Calculated properties

[DFT (r2SCAN)] underdense amorphous InGaZnO4 of density 5.53 g/cm³, O atom (bonded to 2 In, 1 Ga and 1 Zn; 3.04 Å from the defect) at an O vacancy holding one H (charge -1; as H on metal; the missing O was bonded to 1 In, 1 Ga and 2 Zn; nearest metals Zn at 1.9 Å, Ga at 1.9 Å, In at 2.3 Å, Zn at 2.4 Å and Ga at 3.5 Å) (remark: not checked against measurements; a learned potential made the glass; it may ionize in a larger cell; metals trap two of the electrons, and in HSE06 such forms are almost never as stable as charge +1; without the cell's charged background, about 0.2 eV higher per unit of positive charge; with the core hole its sign may differ): O 1s binding energy shift without final-state effects, relative to the O average in the defect-free film = -0.22 eV, O 1s BE shift (initial state only, same atom, defective minus pristine) = -0.40 eV
[r²SCAN+rVV10] m-ZrO2 (111) slab in vacuum (P21/c, 5 cation layers), biaxially strained by +3%, no adsorbates (remark: not checked against measurements; the k-mesh can miss a band edge): E_vac − E_CBM(bulk) averaged over both faces = 2.98 eV
[harmonic transition-state theory on r²SCAN+rVV10//rev-vdW-DF2] the reaction acac* + H2O* → Hacac* + OH* on Ni(111), Hacac: acetylacetone (enol), acac: acetylacetonate (remark: the same calculation in rev-vdW-DF2 missed its lab check on barriers): log10 of the forward rate coefficient in s⁻¹ per surface site at 200 °C, for unit coverages of the reactants = 10.8, log10 of the forward rate coefficient in s⁻¹ per surface site at 300 °C, for unit coverages of the reactants = 10.9, log10 of the forward rate coefficient in s⁻¹ per surface site at 400 °C, for unit coverages of the reactants = 11.0, base-10 logarithm of the per-site reverse rate constant in s⁻¹ at 300 °C and unit coverages = 12.0
[B2GP-PLYP-D3(BJ)//ωB97X-D3(BJ)] EI fragmentation InH2(NH3) + e⁻ → [NH3]⁺ + InH2 + 2e⁻ (gas phase) (remark: not checked against measurements): thermodynamic energy threshold E_thr at 0 K = 10.63 eV
[DFT (r2SCAN)] Ga2O3 in the amorphous phase, O atom (bonded to 3 Ga; 3.98 Å from the defect) at an O vacancy holding one H (charge -1; as H on metal; the missing O was bonded to 3 Ga; nearest metals Ga at 1.7 Å, Ga at 1.9 Å, Ga at 2.2 Å, Ga at 2.7 Å and Ga at 3.2 Å) (remark: such values missed their lab check; a learned potential made the glass; metals trap two of the electrons, and in HSE06 such forms are almost never as stable as charge +1): ¹⁷O QCC (C_Q) = 4.44 MHz, ηQ = 0.56
[RPBE] gold cluster containing 4 atoms, supported on aluminum(111), lowest-energy geometry found, no chemical reaction with the support (remark: the same calculation in r2SCAN+rVV10 missed its lab check; a larger cell may hold a lower, longer shape): energy gain per atom on clustering of isolated adatoms (positive if clustering is favorable) = 0.01 eV, E_detach (one atom to an isolated adatom) = -0.03 eV, per-atom energy with the bulk metal as zero = -0.43 eV, cluster binding energy per atom with respect to atoms in vacuum (> 0 if bound) = 2.89 eV, fragmentation energy, N → 2 + 2 atoms, both fragments adsorbed = -0.08 eV
[PBEsol + Landauer transport] Σ19 (116)[1-10] symmetric tilt grain boundary in CsCl-type RuAl (remark: the same calculation in r2SCAN missed its lab check on pure metals' clean boundaries; its magnetic state is unsure): spin-resolved specific resistance (spin up) = 1.17 fΩ m², RA of the spin-down channel alone = 1.17 fΩ m²
[B2GP-PLYP-D3(BJ)//ωB97X-D3(BJ)] gas-phase EI fragmentation pathway MgI(OH) + e⁻ → [MgI]⁺ + OH + 2e⁻ (remark: not checked against measurements): thermodynamic energy threshold E_thr at 0 K = 11.98 eV
[DFT (PBEsol)] tantalum cluster containing 6 atoms, supported on tungsten(110), lowest-energy geometry found, no chemical reaction with the support (remark: the same calculation in r2SCAN+rVV10 missed its lab check): energy gain per atom on clustering of isolated adatoms (positive if clustering is favorable) = 0.68 eV, E_detach (one atom to an isolated adatom) = 1.12 eV, per-atom energy with the bulk metal as zero = 0.31 eV, cluster binding energy per atom with respect to atoms in vacuum (> 0 if bound) = 8.62 eV, fragmentation energy, N → 4 + 2 atoms, both fragments adsorbed = 1.25 eV, fragmentation energy, N → 3 + 3 atoms, both fragments adsorbed = 1.35 eV
[LDA on r²SCAN+rVV10 geometries] free-standing (001) slab of polar orthorhombic (Pca21) HfO2 with 6 cation layers, titanium substituted for hafnium in the surface cation layer on the positive polar side, 1 per 52 Å² (1×2) cell, each cell with 2 OH⁻ added on the positive side and 2 H⁺ on the negative, polar axis along c (remark: not checked against measurements; sensitive to the arrangement of H): vacuum-level offset of the doped film minus that of the undoped film (positively polarized surface relative to negatively polarized surface) = -0.11 eV
[CCSD(T)//ωB97X-D3(BJ)] process BBr2(SH)(g) + e⁻ → BBr(SH)(g) + Br⁺(g) + 2e⁻ (remark: not checked against measurements): thermodynamic energy threshold E_thr at 0 K = 15.86 eV
[transition-state theory on rev-vdW-DF2//r²SCAN+rVV10] a-SiO2 with a surface OH coverage of 4.1 per nm², reaction O-[C3H9Si]* + Ru(EtCp)2 → O-Ru(EtCp)* + [C3H9Si]EtCp (Ru(EtCp)2 = bis(ethylcyclopentadienyl)ruthenium) at a full inhibitor layer of (diethylamino)trimethylsilane (bound by SiMe3(NEt2) + H* → SiC3H9* + C4H11N; 2.8 per nm²), less one molecule per cell,, surface cell area 1.45 nm², p = 10 Pa (remark: not checked against measurements; a higher saddle may lie on the way; from a constrained structure, not a true saddle; one patch of a glass that a learned potential made; the slab has a lower form; with estimated vibrations): log10(k/s⁻¹) from the adsorbed state at 250 °C = -27.4
[PBE0-D3(BJ)] gaseous [AlH2(SMe)]2: interatomic distance between the central aluminum atom and the hydrogen atom of the ligand = 1.585 Å, interatomic distance between the central aluminum atom and the sulfur atom of the ligand = 2.354 Å, partial charge on the central Al from IAO population analysis = 0.55 e, QTAIM charge on the central Al = 2.26 e, separation of the two central atoms = 3.151 Å
[HISS + transition-state theory with a kT/h prefactor] a Si dangling bond (backed by two Si and one O) near the interface of HfO2/SiO2 on Si(001), 0.5 Å into the Si from interface 4, the lower (001) face of Si against SiO2, total charge 0, reaction: Si-H + H2O → Si-OH + H2 (remark: one path at one site in one model; the molecule starts bonded to another atom; not checked against measurements): common logarithm of the forward rate coefficient in s⁻¹, with zero-point correction, at 125 °C = -18.1, common logarithm of the forward rate coefficient in s⁻¹, with zero-point correction, at 400 °C = -5.2
[DFT (r2SCAN)] GaN, layered hexagonal, buckling suppressed by constraint, cation-site dopants Ca (4.17%) and Zr (4.17%), 0 GPa, Ga44Ca2Zr2N48 quasirandom supercell, single configuration (remark: not checked against measurements): cell length a = 3.352 Å, c-axis lattice parameter = 4.732 Å
[r²SCAN+rVV10] (010)-oriented 180° domain boundary in polar orthorhombic HfO2, space group Pca2_1, with the tetragonal pattern reversed and the polar layers shifted by half a cell, at -2% biaxial strain across the polar axis (remark: not checked against measurements): domain-wall energy = 394.5 mJ/m², domain-wall migration barrier for a one-step shift of the whole wall, with O staying in its cation tetrahedron = 292.9 mJ/m², intrinsic coercive field for rigid wall motion at 0 K, with O atoms staying within their cation tetrahedra = 10 MV/cm, polarization jump across the domain wall, O kept within its cation tetrahedron = 120.4 μC/cm², domain-wall expansion (wall-normal) = 6 pm
[DFT (r2SCAN)] bixbyite In2O3 in Ia-3, Au migration by the interstitial mechanism, path: the lowest for long-range travel, charge +3 (remark: not checked against measurements): Em = 1.40 eV, migration volume ΔVm = ∂Em/∂P = 0.5 Å^3, strain derivative of the migration barrier for biaxial strain in the (001) plane (tensile positive), minimum over orientations = -65 meV/%, highest slope of migration energy vs. tensile biaxial strain in the (001) plane among hop orientations = 54 meV/%, smallest signed change in migration barrier per unit tensile strain over all orientations, uniaxial stress along [110] = -44 meV/%, largest (most positive) strain coefficient of the migration energy among orientations, under uniaxial tension along [110] = 81 meV/%
[RPBE//r²SCAN+rVV10] Ru(0001) (clean surface), inhibitor layer of benzaldehyde (bound by benzaldehyde → C7H5O* + ½ H2), lateral cell area: 1.57 nm² (remark: r2SCAN+rVV10 missed its lab check on layers' densities and losses): reaction energy per molecule for raising the grafting density from 0 to 0.6 nm⁻² = -0.72 eV, reaction energy per molecule for raising the grafting density from 0.6 to 1.3 nm⁻² = -0.58 eV, reaction energy per molecule for raising the grafting density from 1.3 to 1.9 nm⁻² = -0.29 eV, reaction energy per molecule for raising the grafting density from 1.9 to 2.5 nm⁻² = 0.37 eV, reaction energy per molecule for raising the grafting density from 2.5 to 3.2 nm⁻² = 0.99 eV
[r²SCAN on HSE06 geometries] orthorhombic Si2N2O (disilicon dinitride oxide) in Cmc21, substitutional aluminum on the silicon site neighboring interstitial hydrogen, charge -1, spin 1/2, about C1 symmetry, nucleus: H with 2 O at 2.39 to 2.46 Å and 2 N at 2.46 to 2.55 Å, part of the defect and with the most spin (remark: this charge is never the stable one): ¹H Fermi contact coupling = 1399 MHz, ¹H dipolar hyperfine coupling T (A∥ = a_iso + 2T) = -0.88 MHz, Voronoi atomic spin population ρ = 0.827 electrons
[DFT (r2SCAN)] cubic scandium oxide in Ia-3, interstitial boron, in the lowest-energy configuration along its migration path (remark: a rival form or path lies close; not checked against measurements): trace of the relaxation volume tensor for q = +3, EF at the VBM = 11.7 Å^3, ΔV_rel (q = +3, EF = EC) = 15.7 Å^3
[PBE0-D3(BJ)//ωB97X-D3(BJ)] the gas-phase dissociative ionization e⁻ + NMe → N⁺ + CH3 + 2 e⁻ (remark: not checked against measurements): thermodynamic energy threshold E_thr at 0 K = 18.02 eV
[DFT (r2SCAN)] diamond cubic Si in Fd-3m, S on Si's site, net spin 1 μB at charge +1 and 0 μB at charge 0 (remark: such values missed their lab check): emission bandwidth at 0 K for electron capture by a center of charge +1 = 0.06 eV, emission linewidth at 0 K for hole capture by the 0 charge state = 0.06 eV
[DFT (r2SCAN)] amorphous In-Ga-Zn oxide (In:Ga:Zn = 1:1:2), O atom (bonded to 1 In and 3 Zn at 1.93 to 2.13 Å), defect-free, quenched sample 1 (remark: such values missed their lab check; a learned potential made the glass): ¹⁷O QCC (C_Q) = -2.36 MHz, ηQ = 0.65
[r²SCAN-D4/SMD//B3LYP-D4] Si-Si bond cleavage in SiH(OSiH3)(SiH3)-SiH3 (a cluster model of the native oxide on silicon) by HF2⁻ in aqueous solution, associative attack at 1 molar etchant, with 3 more water molecules included explicitly (remark: this method missed its lab check; the change with temperature is unreliable; rough, as its top isn't a saddle): log10 of the Eyring rate constant per bond (s⁻¹) at 80 °C and 1 M etchant = -0.5